Within PBE+D3(BJ), CuAuO₄F₂ (C2) is found to have an average interlayer spacing of 3.729 Å.